Simulation summary

Task: estimate the HSE06 result for a Mo_W center (site 4 of 4) in W₇Nb (P4/mmm) (substituted fraction x = 1/28).
Answer: substitution energy -0.04 eV